DFT results

* LuBiO<sub>4</sub> (C2/c): GGA-PBEsol directional harmonic mean hole mass ⟨1/m<sub>h</sub>*⟩⁻¹ 2.498 m_0, isotropic shear modulus μ (Hill approximation) 57.45 GPa, isotropic Young's modulus in the Voigt–Reuss–Hill (VRH) scheme 152.1 GPa, VRH Poisson's ratio 0.323, longitudinal wave speed c<sub>L</sub> in a polycrystal 4.734 km/s